RPBE//rev-vdW-DF2 predicts that the reaction Ru(PF3)5* → Ru(PF3)4* + PF3* on Ru(0001) precovered with 7.5 H per nm² (1.59 nm² cell) (remark: the barrier may be too high, as the path starts above the reactants' lowest state; no saddle was found on the path; the reactant is unbound in this method, so this means little) has a peak energy of the proposed reaction pathway with respect to the adsorbed reactant of 2.53 eV.